Computed values

Co₂Ge₃ in C2/c, #15 / DFT-r2SCAN / density ρ: 7.61 g/cm3 / formation energy with respect to competing phases: 99 meV per atom / cohesive energy: 4.20 eV/atom / N(E_F): 0.34 per eV per atom
CaCu₂O₃ in Pmmn, #59 / r2SCAN+U / density ρ: 4.93 g/cm3 / formation energy with respect to competing phases: 30 meV per atom
Sc₆TeO₁₂ in R3̄, #148 / DFT-r2SCAN / density ρ: 4.54 g/cm3 / formation energy with respect to competing phases: -23 meV per atom / cohesive energy: 6.51 eV/atom
Hf₃AlB₈ in P6/mmm, #191 / DFT-r2SCAN / density ρ: 9.39 g/cm3 / formation energy with respect to competing phases: 50 meV per atom / cohesive energy: 6.79 eV/atom / N(E_F): 0.13 per eV per atom
Ti₂ZnO in Cmcm, #63 / DFT-r2SCAN / density ρ: 5.87 g/cm3 / formation energy with respect to competing phases: 96 meV per atom / cohesive energy: 4.88 eV/atom / N(E_F): 0.49 per eV per atom
Zr₂Se in Pnnm, #58 / r2SCAN+rVV10 / density ρ: 7.21 g/cm3 / formation energy with respect to competing phases: -16 meV per atom / cohesive energy: 5.98 eV/atom / N(E_F): 0.59 per eV per atom
Sr3TiNb4O15 in Pc / DFT-r2SCAN / density ρ: 4.96 g/cm3 / formation energy with respect to competing phases: 39 meV per atom / cohesive energy: 6.57 eV/atom
K₂Zn₃Se₄ in Ibam, #72 / DFT-r2SCAN / density ρ: 4.22 g/cm3 / formation energy with respect to competing phases: -3 meV per atom / cohesive energy: 2.87 eV/atom
calcium dioxide in Pa3̄, #205 / DFT-r2SCAN / density ρ: 3.02 g/cm3 / cohesive energy: 4.68 eV/atom [measured: CaO2 (I4/mmm): density = 3.23 g/cm³]
Cu3Au-type ScPt₃ / revTPSS / density ρ: 16.92 g/cm3 / N(E_F): 0.73 per eV per atom
Zr₆ON₂ in P4₂/mnm, #136 / DFT-r2SCAN / density ρ: 6.78 g/cm3 / cohesive energy: 6.75 eV/atom / N(E_F): 0.37 per eV per atom
cadmium polonide in F4̄3m, #216 / DFT-r2SCAN / density ρ: 6.93 g/cm3 / formation energy with respect to competing phases: -220 meV per atom / cohesive energy: 1.99 eV/atom [measured: density = 7.2 g/cm³ (sphalerite)]
Ag₂GeTeS₂ in Cmc2₁, #36 / DFT-r2SCAN / density ρ: 5.26 g/cm3 / cohesive energy: 3.18 eV/atom
Ge3Te4 in Fd-3m / DFT-r2SCAN / density ρ: 5.61 g/cm3 / formation energy with respect to competing phases: 115 meV per atom / cohesive energy: 2.90 eV/atom / N(E_F): 0.30 per eV per atom
MgTe₂O₅ in Pbcn, #60 / DFT-r2SCAN / density ρ: 5.11 g/cm3 / formation energy with respect to competing phases: 10 meV per atom / cohesive energy: 4.16 eV/atom
K₃AsSe₃ in P2₁3, #198 / r2SCAN+rVV10 / density ρ: 3.19 g/cm3 / formation energy with respect to competing phases: -49 meV per atom / cohesive energy: 3.06 eV/atom